## amorphous HfO2 with 6.7 OH per nm², reaction O-[C4H12NSi]* + Hf(OiPr)4 → O-Hf(OiPr)3* + [C4H12NSi]OiPr (Hf(OiPr)4 = tetraisopropoxohafnium) at a full inhibitor layer of bis(dimethylamino)dimethylsilane (bound by SiMe2(NMe2)2 + H* → SiC4H12N* + C2H7N; 1.7 per nm²), less one molecule per cell,, 1.19 nm² cell
HSE06-D3(BJ)//r2SCAN+rVV10 results
remark: not checked against measurements; one patch of a glass that a learned potential made
transition-state energy (relative to the separated reactants): -0.37 eV
reaction energy (from the separated reactants to the adsorbed products): -1.27 eV
reaction energy (from the separated reactants to the separated products): -0.25 eV

## W(110), with half a layer of O in threefold hollows (2×1), reaction Mo(CO)6 → Mo(CO)5* + CO*, 1.13 nm² cell
rev-vdW-DF2//r2SCAN+rVV10 results
remark: r2SCAN+rVV10 missed its lab check on barriers
transition-state energy (relative to the separated reactants): -0.45 eV

## bare TiN(100), reaction C2H5S* → C2H5* + S* at a full inhibitor layer of diethyl sulfide (bound by Et2S → C2H5S* + C2H5*; 2.2 per nm²), 1.78 nm² cell
RPBE//r2SCAN+rVV10 results
remark: r2SCAN+rVV10 missed its lab check on layers' densities and losses; the products may lie far above their lowest places; the reference surface relaxed to a lower form
reaction energy (to the adsorbed products): 0.94 eV